ZrSnPtSe4S2 (Cm) | LAK | calculated band gap Eg 1.14 eV
Mn6Fe3Co2Ge (Cmmm) | PET-OMat-S (machine-learned potential) | B0 130 GPa